The reaction HI(g) → I(surface) + 1/2 H2(g) on bare Rh(100) following iodine adsorption, 3.5 × 10¹⁴ cm⁻² I added (surface area of 1.15 nm² per cell) was studied in RPBE//r²SCAN+rVV10 (remark: r2SCAN+rVV10 missed its lab check; r2SCAN+rVV10's magnetism here may be an artefact), where its mean reaction energy between zero coverage and this coverage equals -1.92 eV.
The recoil ejection of N from the surface of GaN(0001) with a 75:25 OH/H2O termination of the top Ga atoms (N sitting 2.95 Å below the top atom, 4-fold coordinated to substrate Ga, kicked straight out along the normal, lateral cell area 1.05 nm², 0 K) was studied in HSE06 on r²SCAN geometries (remark: not checked against measurements), where its E_removal (neutral N to infinite separation, unrelaxed) equals 9.08 eV.
A defect pair of interstitial nitrogen and zirconium on the hafnium site (N_i–Zr_Hf) in baddeleyite-type hafnium(IV) oxide (charge +2, spin 1/2, about C1 symmetry, nucleus: Hf with 7 O at 2.03 to 2.26 Å and 1 N at 2.93 Å, 2.93 Å from the atom with the most spin) was studied in PBEsol on HSE06 geometries, where its ∫(ρ↑ − ρ↓) dV over the atom's Voronoi cell equals 0.010 electrons.
The reaction PH3(g) → PH2* + H* (dissociative adsorption) at two neighbouring top atoms (bare C and bare C) on otherwise H-terminated diamond (111) surface (A = 0.88 nm² per surface cell) was studied in r²SCAN+rVV10, where its d_P-C (new bond, final state) equals 1.94 Å and its d_H-C (new bond, final state) equals 1.10 Å.
A defect pair of interstitial hydrogen and a lanthanum vacancy defect (H_i–Vac_La) in rhombohedral perovskite lanthanum aluminium oxide (charge state -2, C2 symmetry) was studied in HSE06 at r²SCAN's lattice, where its H-O bond distance at the defect site equals 0.966 Å.
Within transition-state theory on HSE06-D3(BJ)//r²SCAN+rVV10, the reaction Ga-O-H* + ZnEt2 → Ga-O-ZnEt* + C2H6 (next cycle's ligand exchange; following O-H* + GaMe3 → O-GaMe2* + CH4 and then O-GaMe2* + H2O → O-GaMe(OH)* + CH4 and then O-GaMe(OH)* + H2O → O-Ga(OH)2* + CH4; the grafted Ga is bonded to one O and one OH of the surface) on (101) face of α-cristobalite (SiO2) bearing 4.9 single silanols (≡Si–OH) per square nanometre (in-plane supercell area of 1.63 nm²) (remark: r2SCAN+rVV10 missed its lab check on barriers; the starting surface has a lower form) is found to have a log10 of the reaction rate per free site (s⁻¹) from the gas phase at 1 Torr and 100 °C of -1.7, a log10 of the reaction rate per free site (s⁻¹) from the gas phase at 1 Torr and 200 °C of -1.3, a log10 of the reaction rate per free site (s⁻¹) from the gas phase at 1 Torr and 300 °C of -0.9, a log10 of the reaction rate per free site (s⁻¹) from the gas phase at 1 Torr and 400 °C of -0.7, a log10 of the rate constant (s⁻¹) for reaction from the adsorbed state at 100 °C of 1.3 and a log10 of the rate constant (s⁻¹) for reaction from the adsorbed state at 200 °C of 3.8.
Within optB88-vdW//rev-vdW-DF2, the reaction SiCl2I* → SiClI* + Cl* on Ni/Si-terminated NiSi(010) (axes b < a < c) (remark: the same calculation in rev-vdW-DF2 missed its lab check) is found to have an activation energy from the adsorbed reactant of 0.22 eV.
a shorted capacitor of tetragonal (P42/nmc) HfO2 (100) between Rh(110) electrodes (8 cation planes thick, clamped to the polar phase's lattice, pseudocubic indices, fourfold axis in the plane along the polar phase's long axis, fcc Rh strained to fit the film, abrupt single-domain model, at the wider of its two interfaces) was studied in r²SCAN+rVV10 (remark: not checked against measurements; the film reconstructed here), where its 2D density of O(film)···Rh(electrode) close contacts equals 7.6 per nm², its closest O(film)···Rh(electrode) contact equals 2.00 Å, its mean interfacial bond length between film O and electrode Rh equals 2.04 Å, its 2D density of Hf(film)···Rh(electrode) close contacts equals 16.6 per nm², its closest Hf(film)···Rh(electrode) contact equals 2.85 Å and its mean interfacial bond length between film Hf and electrode Rh equals 3.23 Å.